- praseodymium copper nitride Pr2CuN3 (Immm): PBEsol net spin moment 0.5 μB per atom
- yttrium manganese platinum arsenide Y2MnPt4As3 (P-4m2): mBEEF net spin moment 0.5 μB per atom
- cobalt zinc boride Co3Zn2B2 (Cmmm), spins alternating (001) planes: r2SCAN net spin moment 0.0 μB per atom
- calcium cobalt oxide Ca2Co2O5 (P4/mmm): PBEsol+SOC (remark: not the ground state; doubtful) net spin moment 0.3 μB per atom